CdAu2Al (space group P4/mmm) was studied in r²SCAN+SOC, where its enthalpy of formation equals -0.3 eV per atom.
MgHgSn2AsP3 (space group P1) was studied in MACE-MPA-0 (machine-learned potential), where its enthalpy of formation equals -0.1 eV per atom.
Within r²SCAN+SOC, Ta5Pt (space group C2/m) is found to have an enthalpy of formation of -0.3 eV per atom.
Sr2Ag2Al (space group Immm) was studied in r2SCAN meta-GGA, where its enthalpy of formation equals -0.3 eV per atom.